Simulation summary

When Fe4 Ni2 Pt1 in R-3m, #166 is calculated with WC, the net moment is 1.85 μB per atom.